Simulation summary

Within optB86b-vdW, NaGeN [Pnma] is found to have a calculated band gap of 0.99 eV.